Computed values

Within PBEsol on HSE06 geometries, the B–N complex (B_N–N_B) in h-BN in P63/mmc (at the measured lattice, charge -1, spin 1/2, about C1 symmetry, nucleus: B with 3 N at 1.46 to 1.49 Å, 4.88 Å from the atom with the most spin) (remark: this charge is never the stable one) is found to have a ¹¹B isotropic HFCC of 3.31 MHz, a dipolar hyperfine coupling T of ¹¹B (A∥ = a_iso + 2T) of 2.97 MHz, a ¹¹B quadrupolar coupling constant C_Q of 2.69 MHz and an atomic spin population (Voronoi partitioning) of 0.040 electrons.